Simulation summary

gallium nitride (GaN), iron interstitial (Fe_i), charge +2, spin 2, about Cs symmetry, nucleus: Ga with 4 N at 1.84 to 2.20 Å and 1 Fe at 2.31 Å, 2.31 Å from the atom with the most spin | r2SCAN on HSE06 geometries (remark: the isotropic part lacks core polarization; in a test radical the isotropic part was over 25% off the all-electron value) | Fermi contact term for ⁶⁹Ga: -31.1 MHz | ⁶⁹Ga anisotropic hyperfine parameter b (A∥ = a + 2b): 0.41 MHz